Crystal & Symmetry & Method & DOS within ~0.2 eV of E$_F$ [states/eV per atom] \\
\hline
CoNi2Si6 & Immm & PBE & 0.162 \\